Computed values

At the transition-state theory on HSE06-D3(BJ)//r2SCAN+rVV10 with a CCSD(T) cluster correction level, the etch step (*Si)(*SiH)2Si(CH3) + H2O(g) → (*Si)(*SiH)Si(CH3)(OH) + *SiH2 (H2O breaking the Si-Si chain bond) on Si(110), with one H on each top Si atom (1.25 nm² cell) (remark: r2SCAN+rVV10 missed its lab check on barriers) shows a log10 of the rate of crossing the barrier in s⁻¹ (from the gas at 1 Torr, per free site, 25 °C) of -42.5, a log10 of the rate of crossing the barrier in s⁻¹ (from the gas at 1 Torr, per free site, 250 °C) of -23.4, a log10 of the rate of crossing the barrier in s⁻¹ (from the gas at 1 Torr, per free site, 600 °C) of -13.2 and a log10 of the rate constant of crossing the barrier in s⁻¹ (from the adsorbed state, 25 °C) of -36.1. At the transition-state theory on HSE06-D3(BJ)//r2SCAN+rVV10 with a ωB97M-V cluster correction level, the reaction O-SiH2(OH)* + H2O → O-SiH(OH)2* + H2 (co-reactant's ligand exchange; following O-H* + SiH2(NEt2)2 → O-SiH2(NEt2)* + HNEt2 and then O-SiH2(NEt2)* + H2O → O-SiH2(OH)* + HNEt2; the grafted Si is bonded to one O of the surface) on (101)-oriented alpha-cristobalite SiO₂ with a silanol number of 4.9 OH/nm2 (all single silanols) (1.63 nm² cell) (remark: r2SCAN+rVV10 missed its lab check on barriers; a higher saddle may lie on the way) shows a log10 of the rate of crossing the barrier in s⁻¹ (from the gas at 1 Torr, per free site, 100 °C) of -11.6, a log10 of the rate of crossing the barrier in s⁻¹ (from the gas at 1 Torr, per free site, 200 °C) of -9.1, a log10 of the rate of crossing the barrier in s⁻¹ (from the gas at 1 Torr, per free site, 300 °C) of -7.5, a log10 of the rate of crossing the barrier in s⁻¹ (from the gas at 1 Torr, per free site, 400 °C) of -6.4, a log10 of the rate constant of crossing the barrier in s⁻¹ (from the adsorbed state, 100 °C) of -10.0 and a log10 of the rate constant of crossing the barrier in s⁻¹ (from the adsorbed state, 200 °C) of -5.6.